First-principles data

formula	symmetry	functional	surface energy in the random phase approximation [J m⁻²]
full-Heusler TiFe₂Si	-	RPA on RPBE's orbitals, for r²SCAN's lowest face	2.91
ThSi	No. 225	RPA on RPBE's orbitals, for r²SCAN+rVV10's lowest face	1.23
SnNi₆Sb	No. 25	RPA on RPBE's orbitals, for r²SCAN's lowest face	1.43
AlScF₆	No. 225	RPA on RPBE's orbitals, for r²SCAN's lowest face	0.74
Pt₂NiNa₂Si₃	No. 156	RPA on RPBE's orbitals, for r²SCAN+rVV10's lowest face	0.24
Ni3Ga3Ge2	R3m	RPA on RPBE's orbitals, for r²SCAN's lowest face	1.25
Ni₃Th	No. 63	RPA on RPBE's orbitals, for r²SCAN+rVV10's lowest face	1.12
Al₃CuP₂Se₂	No. 115	RPA on RPBE's orbitals, for r²SCAN's lowest face	0.35
Al₂Ru₂YB	No. 123	RPA on RPBE's orbitals, for r²SCAN's lowest face	1.73
Ni₆NbZr	No. 25	RPA on RPBE's orbitals, for PBEsol's lowest face	2.44
Al₃Pd₄Ge	No. 146	RPA on RPBE's orbitals, for r²SCAN's lowest face	1.57
ScAsS	No. 129	RPA on RPBE's orbitals, for r²SCAN+rVV10's lowest face	0.80